Simulation summary

According to DFT-r2SCAN, Cl₂KO₂Ta (P4/mmm) has an E_form of -2.48 eV atom⁻¹.